First-principles data

1. β-Ga₂O₃:Pb (C2/m) with [Pb] = 3.2×10²¹ cm⁻³ (8.33% of the Ga sites), r2SCAN cell dimensions of the dopant-free crystal, periodic neutral dopants on 6-coordinate sites with O ligands, local point group m, spin-orbit effects excluded: TASK on r2SCAN geometries (remark: not checked against measurements; its carriers are neither clearly free nor bound) calculated mean energy of the minority-spin Pb s level in the gap (above the valence band edge) 3.23 eV, calculated bottom of the minority-spin Pb s level in the gap (above the valence band edge) 2.71 eV, calculated top of the minority-spin Pb s level in the gap (above the valence band edge) 3.43 eV, filling of the minority-spin Pb s level in the gap 1 %, share on Pb of the minority-spin Pb s level in the gap 40 %